compound; space group; theory; computed band gap [eV]
YMn6Ga2Sn4; P6/mmm; r²SCAN; 0.00
W2NbSe4S2; R3m, #160; HSE06; 0.00